crystal	case	functional	remark	result
β-Si3N4(0001) with 6.0 × 10¹⁴ NH2/cm² and 6.0 × 10¹⁴ NH/cm²	etch step (*N)SnF3 + H2O(g) → *NH + SnF3(OH)(g) (H2O breaking the last Sn-N back bond; once the site has reacted with 2 HF; Sn in place of the reacting Si atom; the site also has a dative bond to *NH; the site also has a dative bond to *NH2), supercell cross-section 1.50 nm²	r2SCAN+rVV10	-	ZPE(TS) − ZPE(adsorbed reactant) -0.11 eV; ZPE correction to the transition-state energy relative to the separated reactants -0.02 eV; ΔE_ZPE of adsorption into the pre-reaction state 0.09 eV; zero-point correction ΔE_ZPE to the energy of reaction from isolated reactants to isolated products 0.01 eV
otherwise bare Si(001)-2×1 with a single-atomic-layer Ge termination	reaction SiHCl* → Si* + HCl(g) (elimination from an adsorbed fragment; the group's Cl leaves with one of its own H atoms) bridging neighbouring atoms of two dimers in one row (Ge and Ge), periodic surface cell, 2.36 nm²	r2SCAN+rVV10	the saddle covers only part of the step	zero-point contribution to the forward activation energy, from the start of the path -0.03 eV
α-cristobalite SiO2(101) with 4.9 single silanols per nm²	reaction O-Zr(NMe2)3* → O-Zr(NMe2)(NMeCH2)* + HNMe2 (hydrogen transfer between ligands; following O-H* + Zr(NMe2)4 → O-Zr(NMe2)3* + HNMe2; the grafted Zr is bonded to one O and one OH of the surface), 1.63 nm² cell	r2SCAN+rVV10	-	ZPE contribution to the activation energy -0.12 eV
Si(111) with one F on each top Si atom	etch step (*Si)SiF3 + F2(g) → *SiF + SiF4(g) (F2 breaking the last Si-Si back bond; once the site has reacted with 2 F2), 1.15 nm^2 surface supercell	r2SCAN+rVV10	an adsorbed atom starts beneath the surface; other bonds change too; the etchant has already bound at the start; the saddle may be that of another motion	zero-point correction to the activation barrier (from an intermediate) -0.04 eV; zero-point energy correction to the transition-state energy, relative to the separated reactants 0.02 eV
clean GaAs(110) surface	reaction Al(CH3)3(g) → Al(CH3)2* + CH3* (dissociative adsorption; Al(CH3)2 goes to the As atom and CH3 to the Ga atom) at two bonded surface atoms (bare Ga and bare As), periodic surface cell, 1.35 nm²	r2SCAN+rVV10	-	zero-point correction to Ea from the adsorbed state -0.01 eV; zero-point energy correction to the transition-state energy relative to the separated reactants 0.06 eV; ZPE(adsorbed state before reaction) − ZPE(separated reactants) 0.08 eV; change in the product's energy relative to the separated reactants on including ZPE 0.07 eV
H-terminated Ge(111) (one H per surface Ge atom)	etch step (*Ge)SiI3 + I2(g) → *GeI + SiI4(g) (I2 breaking the last Si-Ge back bond), supercell cross-section 1.25 nm²	r2SCAN+rVV10	-	ZPE(TS) − ZPE(adsorbed reactant) -0.02 eV; ZPE correction to the transition-state energy relative to the separated reactants -0.01 eV; ΔE_ZPE of adsorption into the pre-reaction state 0.01 eV; zero-point correction ΔE_ZPE to the energy of reaction from isolated reactants to isolated products 0.01 eV
clean GaN(10-10) surface	reaction NH3(g) → NH2* + H* (dissociative adsorption; NH2 goes to the Al atom and H to the N atom) at two bonded surface atoms (bare Al and bare N), periodic surface cell, 1.32 nm²	r2SCAN+rVV10	-	zero-point correction to Ea from the adsorbed state -0.15 eV; zero-point energy correction to the transition-state energy relative to the separated reactants -0.03 eV; ZPE(adsorbed state before reaction) − ZPE(separated reactants) 0.12 eV
W(110) bearing 3.5 terrace F per nm²	etch step *WO2 + *F → WO2F(g) (the W is an adatom, and takes F from the terrace), 1.13 nm^2 surface supercell	r2SCAN+rVV10	-	zero-point-energy contribution to the activation barrier -0.01 eV
amorphous HfO2 (6.7 F nm⁻²)	ligand transfer F* + Si(CH3)4 → CH3* + SiF(CH3)3, which hands CH3 to a top Hf atom (originally bonded to 5 F and 1 O), 1.19 nm^2 surface supercell	r2SCAN+rVV10	one patch of a glass that a learned potential made; the surface is metastable, as it has a lower form	zero-point vibrational energy correction to the barrier from the adsorbed state -0.03 eV; zero-point energy correction to the transition-state energy, relative to the separated reactants -0.03 eV; ZPE correction to E_ads before reaction 0 eV; reaction ZPE change, ΔZPE_rxn (separated products minus separated reactants) -0.03 eV
bare α-Al2O3(0001)	ligand transfer O* + MoF6 → O-MoF5* + F*, which hands F to a top Al atom (originally bonded to 3 O), 1.37 nm² cell	r2SCAN+rVV10	-	zero-point vibrational energy correction to the barrier from the adsorbed state -0.02 eV; zero-point energy correction to the transition-state energy, relative to the separated reactants 0.01 eV; ZPE correction to E_ads before reaction 0.03 eV
otherwise H-covered GaN(0001)-(2×2) N-adatom surface	reaction C2H5* + H* → C2H6(g) (recombinative desorption) at an adatom and the nearest rest atom (N-C2H5 and Ga-H), periodic surface cell, 1.05 nm²	r2SCAN+rVV10	the reference surface relaxed to a lower form	ZPE contribution to the activation energy -0.23 eV; ZPE correction to the reaction energy, with separated products as the final state 0.01 eV
bare tetragonal SrTiO3(001), TiO2-ended	etch step CF4(g) → CF2 (on 1 O) + 2 F (each on 1 Ti) (CF4 breaking its C-F bond), 1.21 nm² cell	r2SCAN+rVV10	-	zero-point vibrational energy correction to the barrier from the adsorbed state -0.06 eV; zero-point energy correction to the transition-state energy, relative to the separated reactants -0.04 eV; ZPE correction to E_ads before reaction 0.02 eV; zero-point correction to ΔEr, infinitely separated reactants to product 0.02 eV
bare anatase TiO2(101) surface	etch step *OH + *OH → *O + H2O(g) (H2O forming from OH and a neighbouring OH; once the site has reacted with 2 HF), 1.16 nm^2 surface supercell	r2SCAN+rVV10	the initial surface may have a lower form	zero-point-energy contribution to the activation barrier -0.07 eV; ZPE correction to ΔEr to the separated products -0.07 eV
HfF4(100) with one added HfF4 unit	ligand transfer F* + Hhfac → hfac* + HF, which hands hfac to the added Hf atom (originally bonded to 6 F), 1.52 nm² cell	r2SCAN+rVV10	-	zero-point vibrational energy correction to the barrier from the adsorbed state -0.07 eV; zero-point energy correction to the transition-state energy, relative to the separated reactants -0.04 eV; ZPE correction to E_ads before reaction 0.03 eV
clean Ta(110)	reaction RuCp2 → Ru(C5H5)* + C5H5* (dissociative adsorption), periodic surface cell, 1.23 nm²	r2SCAN+rVV10	the saddle covers only a later part of the step	zero-point correction to the activation barrier (from an intermediate) -0.03 eV; zero-point energy correction to the transition-state energy relative to the separated reactants -0.16 eV
hexagonal wurtzite ZnO(0001) surface hydroxylated with 5.6 bridge-bonded OH per nm²	reaction O-H* + Ga(NMe2)3 → O-Ga(NMe2)2* + HNMe2 (first ligand exchange), periodic surface cell, 1.08 nm²	r2SCAN+rVV10	the polar slab has an unscreened field	zero-point correction to Ea from the adsorbed state -0.01 eV; zero-point energy correction to the transition-state energy relative to the separated reactants 0.03 eV; ZPE(adsorbed state before reaction) − ZPE(separated reactants) 0.04 eV; difference in zero-point energy between the separated products and the separated reactants (products minus reactants) 0.08 eV
H-covered AlN(0001) surface with (2×2) periodicity and N adatoms	reaction Ga(CH3)3(g) + H* → Ga(CH3)2* + CH4(g) (exchange with a surface group; the molecule's C atom bonds to the surface group's H atom, and the rest of the molecule stays on the surface) at a surface N adatom, periodic surface cell, 1.00 nm²	r2SCAN+rVV10	-	zero-point correction to Ea from the adsorbed state -0.10 eV; zero-point energy correction to the transition-state energy relative to the separated reactants -0.07 eV; ZPE(adsorbed state before reaction) − ZPE(separated reactants) 0.03 eV; difference in zero-point energy between the separated products and the separated reactants (products minus reactants) 0.00 eV
hydroxylated β-Ga2O3(010), with 5.8 terminal OH and 5.8 bridging OH per nm²	reaction O-ZnEt* + H2O → O-Zn(OH)* + C2H6 (co-reactant's ligand exchange; following O-H* + ZnEt2 → O-ZnEt* + C2H6; the grafted Zn is bonded to one O and two OH of the surface), 1.37 nm² cell	r2SCAN+rVV10	-	zero-point correction to Ea from the adsorbed state -0.14 eV; zero-point energy correction to the transition-state energy relative to the separated reactants 0.00 eV; ZPE(adsorbed state before reaction) − ZPE(separated reactants) 0.14 eV; difference in zero-point energy between the separated products and the separated reactants (products minus reactants) 0.09 eV
bare Mo(110)	etch step CH3Cl(g) → CH3 (on 3 Mo) + Cl (on 3 Mo) (CH3Cl breaking its C-Cl bond), 1.12 nm² cell	r2SCAN+rVV10	its electronic state is in doubt	zero-point vibrational energy correction to the barrier from the adsorbed state -0.08 eV; zero-point energy correction to the transition-state energy, relative to the separated reactants -0.07 eV
clean GaP(110) surface	reaction Si (adatom) + Ga (top layer) → Si (top layer) + Ga (adatom) (an adatom's exchange into the top layer), periodic surface cell, 1.25 nm²	r2SCAN+rVV10	-	ZPE contribution to the activation energy -0.02 eV; zero-point vibrational energy (ZPVE) correction to the reaction energy 0.01 eV